{"compound": "S5I2O18", "space_group": "C2/c", "method": "r²SCAN+rVV10", "electron effective mass along c [m0]": 0.99, "conduction-band effective mass along b [m0]": 5.1, "effective electron mass along a* [m0]": 7.5}